Computed values

PBEsol on HSE06 geometries predicts that the O interstitial in β-silicon nitride (charge +1, spin 1/2, about C1 symmetry, nucleus: N with 3 Si at 1.71 to 1.75 Å, 2.7 Å from the atom with the most spin) has a ¹⁴N isotropic hyperfine coupling constant of 5.13 MHz, a ¹⁴N anisotropic hyperfine constant b (A∥ = a + 2b) of 2.56 MHz, a ¹⁴N quadrupole coupling constant e²qQ/h of -1.98 MHz and a spin-up minus spin-down electron count in the atom's Voronoi cell of 0.048 electrons.